Calculated properties

crystal; space group; system; functional; result
Mg2Al2Se5; R-3m; -; HSE06; "calculated minimum vertical gap between the valence and conduction bands 2.13 eV; calculated band gap with SOC 1.99 eV"
BiBeSiBO6; Pca21; -; HSE06; calculated minimum vertical gap between the valence and conduction bands 5.40 eV
LuTe₃; P-1; -; r²SCAN+D4; formation energy per atom -0.9 eV/atom
BeZn₂HgTe₄; P-42m; -; G₀W₀@r²SCAN (with r²SCAN's spin-orbit coupling added); "calculated G0W0+SOC direct band gap 1.68 eV; smallest vertical gap minus band gap by single-shot GW including spin-orbit effects 0.00 eV"
Sn₂InCuPt₂Hf₃; Imm2; -; r2SCAN; "calculated density 11.91 g/cm^3; energy relative to the most stable decomposition products 18 meV/atom; E_coh per atom 5.60 eV/atom"
V5ReSi2; P-4m2; -; r2SCAN; "calculated density 8.02 g/cm^3; energy relative to the most stable decomposition products -40 meV/atom; E_coh per atom 5.62 eV/atom; density of states at the Fermi energy 0.42 per eV per atom"
Ru₄AuNa₃O₁₂; R3; -; r2SCAN; "maximum magnetic moment on an individual atom 1.40 μ_B; net magnetization 0.00 T; magnetic energy difference ΔE = E_other − E_FM (lowest-energy other order) -173.7 meV per magnetic atom"
GaReSi; Fdd2; hydrogen interstitial defect (Hᵢ); r²SCAN+rVV10, against HSE06's band edges; formation energy of interstitial H⁺ with the Fermi level at the valence band maximum 1.78 eV
Nb3Sb2Te5; I-43m; -; r²SCAN+rVV10; mean atomic volume 24 Å3/atom
Co3Si4O10Cl2; C2/m; -; r²SCAN+U+rVV10; E_exf 17.1 meV/Å^2
HgY₇La₂N₉; P4/mmm; -; r2SCAN; total magnetic moment per atom 0.0 μB per atom
BiIn₃B₄O₁₂; R-3c; -; r2SCAN; formation energy per atom -2.2 eV/atom
Mo₃TeS₅; Cmc2₁; -; r²SCAN+rVV10; compression modulus 51 GPa
Al₅Ag₄Cu₄Ni₂; I4/mmm; (0 0 1) face, spin polarization neglected; r2SCAN; surface energy γ 1.0 J m⁻²
GaScO₃; P6₃cm; -; r²SCAN, of the electrons alone, at long wavelengths; "birefringence 0.016; refr. index 2.041"
HfPd₅Mg₆Br₃₆; P321; (10-13) face; r2SCAN; surface energy γ 0.1 J m⁻²
HfTaAuN; P-3m1; -; r2SCAN; formation energy per atom -0.9 eV/atom
MnO₅Se; C2/c; -; r²SCAN+U+rVV10; compression modulus 86 GPa
Pt₆PdNi₃B; Cmcm; -; r2SCAN; compression modulus 215 GPa
Mg₃Ge₃V₂O₁₂; C2/m; -; r²SCAN+U; total magnetic moment per atom 0.0 μB per atom
Zn₃Zr₂Li; P4₃32; -; r2SCAN; "maximum magnetic moment on an individual atom 0.74 μ_B; net magnetization 0.27 T; absolute value of the spin polarization at E_F 6 %; magnetic energy difference ΔE = E_other − E_FM (lowest-energy other order) 71 meV per magnetic atom"
In₃Ba₁₂O₄; Im-3; -; r²SCAN+rVV10; "calculated density 5.19 g/cm^3; energy relative to the most stable decomposition products 20 meV/atom; E_coh per atom 3.84 eV/atom; density of states at the Fermi energy 0.55 per eV per atom"
Fr2O; P-3m1; -; r²SCAN+rVV10; "calculated density 7.34 g/cm^3; energy relative to the most stable decomposition products -177 meV/atom"
Co₃Pr₂Ge₅; Ibam; -; r2SCAN; "shear modulus 60 GPa; Young's modulus 152 GPa"
PdPt4Au; C2/m; -; PBEsol; "calculated density 19.66 g/cm^3; density of states at the Fermi energy 1.60 per eV per atom"
Au₂PtBa₂; Amm2; (0 0 1) face; r2SCAN; surface energy γ 0.3 J m⁻²
LuPd3; Pm-3m; -; r²SCAN+rVV10; formation energy per atom -0.9 eV/atom
HgPb₇Cs₈Br₂₄; P-1; (0 1 0) face; r²SCAN+rVV10; surface energy γ 0.2 J m⁻²
GaBa₂SbO₆; Fm-3m; substitutional potassium on the barium site (K_Ba); r²SCAN, against HSE06's band edges; "dopant acceptor ionisation energy from the valence-band edge 0.50 eV; depth ΔE of the deepest defect level from the closer of E_c and E_v 0.50 eV"
Ti₂CrO₅; Cmcm; -; r2SCAN; "maximum magnetic moment on an individual atom 2.45 μ_B; net magnetization 0.51 T; magnetic energy difference ΔE = E_other − E_FM (lowest-energy other order) 15 meV per magnetic atom"
Ba2MnO4; Pnma; -; r2SCAN; compression modulus 72 GPa
Ge₂TeI₂; R-3m; hydrogen interstitial defect (Hᵢ); the study of a defect (r²SCAN+rVV10, against HSE06's band edges); energy of formation of the defect with the Fermi energy at the gap centre, in the growth limit that favours it 1.22 eV